Q: What does HSE06 give for orthorhombic Li₁₂As₂BiP [Imm2]?
A: The calculated VBM–CBM gap is 0.8 eV.

Q: What does r²SCAN give for the (100) surface of CdO [I4/m] (9.0 Å film)?
A: The surface energy γ is 0.4 J/m^2.
When CdO (Fm-3m) is measured, the mean surface energy is 0.5 J/m² (rough surface enthalpy from heat of dissolution of powder, heat of solution calorimetry).

Task: estimate the HSE06 result for the Vac_Si[0] defect in orthorhombic ZrNiSi [Pnma] (relative to the pure elements, supercell of 24 atoms) (remark: doubtful: it includes the strain energy of another functional's geometry).
Answer: formation energy E_f 3.9 eV

Task: estimate the LDA result for the As_Si defect (site 8 of 10) in triclinic SnSi₅ [P1] (substituted fraction x = 1/30) (remark: doubtful: it includes the strain energy of another functional's geometry).
Answer: substitutional energy 0.4 eV

Q: What does PET-OMAD-S (machine-learned potential) give for a neutral Mg-on-Sc antisite (8-fold site) in Mg5Sc3 [I4/mmm] (32-atom cell, Mg-rich)?
A: The formation energy E_f is 0.2 eV.

Task: estimate the rev-vdW-DF2 result for monoclinic ordered NbSnTe₂.₅S₀.₅Se [Cm].
Answer: density of states within about 0.4 eV of the Fermi energy 0.409 states/eV per atom

Task: estimate the HSE06 result for the (010) surface of monoclinic Na₂ZrSe₃ [C2/m] (t_film = 12.0 Å).
Answer: calculated lowest direct band-gap energy E_dir 1.829 eV

Q: What does PBEsol give for the (10-10) surface of NbCu2 [P6/mmm] (11.0 Å film)?
A: The E_vac − EF is 5.2 eV.

Q: What does r2SCAN+D3(BJ)-ATM give for the Vac_Y[0] defect (site 1 of 3) in monoclinic Y₅HfN₆ [C2/m] (36 atoms per supercell)?
A: The density of states within about 0.4 eV of the Fermi energy is 0.015 states/eV per atom.

Task: estimate the r2SCAN+D3(BJ)-ATM result for rhombohedral Nb₄MoS₁₀ [R3m].
Answer: density of states within about 0.4 eV of the Fermi energy 0.565 states/eV per atom

Task: estimate the r²SCAN result for rhombohedral BaRhCu₂ [R-3m].
Answer: V/N 22 Å³ per atom

Q: What does r2SCAN+rVV10 give for the Sn_Ge defect in rhombohedral ZnCr₂GeO₆ [R3] (substituted fraction x = 1/4)?
A: The net magnetic moment of the simulation cell (spin only) is 24 Bohr magnetons and the largest single-site spin moment (m_max) is 2.592 Bohr magnetons.

Q: What does HISS give for the (110) surface of RbK4F5 [C2/m] (10.8 Å film)?
A: The electron affinity is 0.7 eV.

Q: What does LDA give for the (11-20) surface of rhombohedral ordered Ga₁.₅Al₀.₅NP [R3m] (t_film = 7.0 Å)?
A: The electron affinity is 4.6 eV.

Q: What does LDA give for monoclinic CsTiTe₂ [C2/c] (remark: doubtful: it includes the strain energy of another functional's geometry)?
A: The formation energy from the elements is -0.8 eV/atom.

Q: What does PBEsol+DMFT give for the Vac_Ni[0] defect in rhombohedral Li₂NiO₆I [R3] (40 atoms per supercell)?
A: The largest long-lived d-shell local moment in the paramagnetic state is 0.000 Bohr magnetons and the maximum equal-time d-shell moment is 1.206 Bohr magnetons.

Task: estimate the LDA result for the (100) surface of tetragonal PtPd₄Cu₄ [I4/mmm] (t_film = 8.0 Å).
Answer: density of states within about 0.2 eV of the Fermi energy 1.133 states/eV per atom

Q: What does PBEsol give for the Na_Si defect in tetragonal Zr₂Si [I4/mcm] (substituted fraction x = 1/8)?
A: The substitutional energy is 5.3 eV.

Task: estimate the r2SCAN+D3(BJ) result for an atomically thin sheet of monoclinic HfSeTe [C2/m] (2 ML).
Answer: cleavage energy Ecl 0.4 J/m^2

Task: estimate the PBEsol result for the (100) surface of orthorhombic Nb₂Pd [Fmmm] (t_film = 3.6 Å).
Answer: density of states within about 0.2 eV of the Fermi energy 1.426 states/eV per atom

Q: What does HISS give for Sr2Pd4P3Sb [P-4m2]?
A: The density of states within about 0.4 eV of the Fermi energy is 0.370 states/eV per atom.

Q: What does HSE12 give for the Hᵢ[0] defect in tetragonal VCuAl [I4mm] (27 atoms per supercell)?
A: The density of states within about 0.4 eV of the Fermi energy is 0.337 states/eV per atom.

Q: What does r2SCAN+D3(BJ)-ATM give for the (010) surface of monoclinic NbVC [C2/m] (t_film = 4.5 Å)?
A: The density of states within about 0.2 eV of the Fermi energy is 0.670 states/eV per atom.

Q: What does optB88-vdW give for the Va_Rh[0] defect (next to 2 Ga, 8 Rh and 2 V) in tetragonal VRh₆Ga [P4/mmm] (relative to the pure elements, supercell of 32 atoms) (remark: doubtful: it includes the strain energy of another functional's geometry)?
A: The formation energy E_f is 1.8 eV.